Task: estimate the PW6B95-D3(BJ)//ωB97X-D3(BJ) result for the gas-phase reaction CoCp2 + Si(OCH3)(OSiH3)3 → Co(CH3O)Cp + Si(OSiH3)3(cyclo[CHCHCHCHCH]) (second reactant: a molecular model of a methoxy group; surface modeled: silica) (remark: not checked against measurements).
Answer: reaction enthalpy at 298 K 182.4 kJ/mol